monoclinic Mn3Pt5 (P2/m) by PBEsol → lattice parameter a 5.425 Å, b lattice parameter 3.857 Å, unit-cell parameter c 5.437 Å, D_calc 16.64 g/cm3, nearest-neighbor distance averaged over all atoms 2.673 Å, lattice parameter β (conventional cell) 90.99 deg
trigonal Ba2PbTe3 (P-3m1) by PET-OMat-S (machine-learned potential) → elastic stiffness constant C44 25.99 GPa, νH 0.266, vL (polycrystal) 3.051 km/s, transverse sound velocity vt of the polycrystalline aggregate 1.722 km/s, Debye temperature ΘD from the average sound velocity 164.8 K
rhombohedral PdAu2Sn4 (R-3m), on the lattice of PdAu2In4 by PBEsol → mean density of states in a window of roughly ±0.2 eV centred on EF 0.402 states/eV per atom
trigonal VMo2Se2Te4 (P3m1) by SCAN+rVV10 → calculated bandgap energy 0.0 eV
rhombohedral Pd6Cd (R-3) by HISS → mean density of states in a window of roughly ±0.2 eV centred on EF 0.616 states/eV per atom
trigonal Ta2TiSi3C6 (P3m1), +1% biaxial strain in the (11-20) plane by PET-OMat-S (machine-learned potential) → average volume per atom 12 A^3/atom
rhombohedral Sc2NiAl3 (R-3m) by TM → mean density of states in a window of roughly ±0.2 eV centred on EF 0.745 states/eV per atom
tetragonal VTaCoSi2 (I-4m2), on the lattice of ZrTaCoSi2 by PBEsol+DMFT → largest local d moment surviving at long times in the paramagnet 2.492 Bohr magnetons, largest unscreened (instantaneous) d-shell local moment 2.905 Bohr magnetons
Ba2C3 (Pnnm) by PBEsol+D3 → average volume per atom 22 A^3/atom
orthorhombic Mg3P2O8 (Cmce), on the lattice of Mg3V2O8 by r2SCAN → CBM effective mass 0.42 m0
orthorhombic Y2VCo2 (Immm) by PBEsol → average volume per atom 17 A^3/atom
La2RhPdB2N2 (C2) by PET-OMat-S (machine-learned potential) → formation energy -1.1 eV atom⁻¹